Relaxed structures from a DFT study of an ordered alloy with C on 1 of 8 N sites in AlN (P63mc); wurtzite structure, neutral Al8N7C cell of symmetry Cm, in tension along [0001]

They can include metastable forms, forms that only their symmetry keeps from distorting, and reference structures, such as a clean host or a free molecule. Many lattices were held, and may come from another functional.

The crystal with its guest (Al8N7C, net moment 1 μB), relaxed in r2SCAN with its tensile strain held at 5.93% and its other strains free:
{"group": "Cm", "cell": {"a": 10.717, "b": 6.187, "c": 5.285, "beta": 90.01}, "sites": [["Al", "2a", 0.1631, 0, 0.4914], ["Al", "2a", 0.1666, 0.5, 0.4959], ["Al", "2a", 0.3331, 0, 0.0143], ["Al", "2a", 0.3334, 0.5, 0.9967], ["Al", "4b", 0.0831, 0.2498, 0.9968], ["Al", "4b", 0.4183, 0.2551, 0.4915], ["C", "2a", 0.3333, 0, 0.6371], ["N", "2a", 0.1639, 0, 0.127], ["N", "2a", 0.1666, 0.5, 0.1231], ["N", "2a", 0.3328, 0.5, 0.6248], ["N", "4b", 0.0835, 0.2508, 0.625], ["N", "4b", 0.4178, 0.254, 0.1271]]}

The crystal with its guest (Al8N7C, net moment 1 μB), relaxed in r2SCAN with its tensile strain held at 8.43% and its other strains free:
{"group": "Cm", "cell": {"a": 10.688, "b": 6.17, "c": 5.41, "beta": 90.01}, "sites": [["Al", "2a", 0.1634, 0, 0.4904], ["Al", "2a", 0.1666, 0.5, 0.4954], ["Al", "2a", 0.3331, 0, 0.0127], ["Al", "2a", 0.3334, 0.5, 0.9958], ["Al", "4b", 0.0831, 0.2496, 0.9961], ["Al", "4b", 0.4182, 0.2548, 0.49], ["C", "2a", 0.3334, 0, 0.6394], ["N", "2a", 0.164, 0, 0.1287], ["N", "2a", 0.1666, 0.5, 0.1237], ["N", "2a", 0.3329, 0.5, 0.6253], ["N", "4b", 0.0835, 0.2507, 0.6256], ["N", "4b", 0.4178, 0.2537, 0.1283]]}

The crystal with its guest (Al8N7C, net moment 1 μB), relaxed in r2SCAN with its tensile strain held at 10.93% and its other strains free:
{"group": "Cm", "cell": {"a": 10.661, "b": 6.158, "c": 5.535, "beta": 90.0}, "sites": [["Al", "2a", 0.1635, 0, 0.4896], ["Al", "2a", 0.1665, 0.5, 0.496], ["Al", "2a", 0.3333, 0, 0.0115], ["Al", "2a", 0.3335, 0.5, 0.9964], ["Al", "4b", 0.0831, 0.2495, 0.9965], ["Al", "4b", 0.4181, 0.2546, 0.4893], ["C", "2a", 0.3332, 0, 0.6414], ["N", "2a", 0.1643, 0, 0.1291], ["N", "2a", 0.1665, 0.5, 0.1229], ["N", "2a", 0.3329, 0.5, 0.6249], ["N", "4b", 0.0834, 0.2505, 0.625], ["N", "4b", 0.4177, 0.2535, 0.1288]]}

The crystal with its guest (Al8N7C, net moment 1 μB), relaxed in r2SCAN with its tensile strain held at 13.43% and its other strains free:
{"group": "Cm", "cell": {"a": 10.648, "b": 6.153, "c": 5.66, "beta": 90.0}, "sites": [["Al", "2a", 0.1636, 0, 0.4884], ["Al", "2a", 0.1666, 0.5, 0.4989], ["Al", "2a", 0.3334, 0, 0.0107], ["Al", "2a", 0.3336, 0.5, 0.9993], ["Al", "4b", 0.083, 0.2497, 0.9985], ["Al", "4b", 0.418, 0.2544, 0.4895], ["C", "2a", 0.3331, 0, 0.6424], ["N", "2a", 0.1645, 0, 0.1275], ["N", "2a", 0.1665, 0.5, 0.121], ["N", "2a", 0.3331, 0.5, 0.6237], ["N", "4b", 0.0834, 0.2501, 0.6228], ["N", "4b", 0.4176, 0.253, 0.1288]]}

The crystal with its guest (Al8N7C, net moment 1 μB), relaxed in r2SCAN with its tensile strain held at 18.43% and its other strains free:
{"group": "Cm", "cell": {"a": 10.662, "b": 6.157, "c": 5.909, "beta": 90.01}, "sites": [["Al", "2a", 0.164, 0, 0.4921], ["Al", "2a", 0.1665, 0.5, 0.515], ["Al", "2a", 0.3331, 0, 0.0081], ["Al", "2a", 0.3339, 0.5, 0.0106], ["Al", "4b", 0.0829, 0.2488, 0.0114], ["Al", "4b", 0.4179, 0.2537, 0.4911], ["C", "2a", 0.3333, 0, 0.6433], ["N", "2a", 0.1655, 0, 0.1263], ["N", "2a", 0.1666, 0.5, 0.1068], ["N", "2a", 0.334, 0.5, 0.6107], ["N", "4b", 0.0828, 0.249, 0.6115], ["N", "4b", 0.417, 0.2515, 0.1252]]}

The crystal with its guest (Al8N7C, net moment 1 μB), relaxed in r2SCAN with its tensile strain held at 15.93% and its other strains free:
{"group": "Cm", "cell": {"a": 10.649, "b": 6.147, "c": 5.784, "beta": 90.0}, "sites": [["Al", "2a", 0.1638, 0, 0.4896], ["Al", "2a", 0.1666, 0.5, 0.5062], ["Al", "2a", 0.3332, 0, 0.0091], ["Al", "2a", 0.3336, 0.5, 0.0027], ["Al", "4b", 0.083, 0.2493, 0.0028], ["Al", "4b", 0.418, 0.2542, 0.4894], ["C", "2a", 0.3332, 0, 0.6428], ["N", "2a", 0.165, 0, 0.1279], ["N", "2a", 0.1666, 0.5, 0.115], ["N", "2a", 0.3335, 0.5, 0.6192], ["N", "4b", 0.0831, 0.2496, 0.6193], ["N", "4b", 0.4174, 0.2524, 0.1279]]}
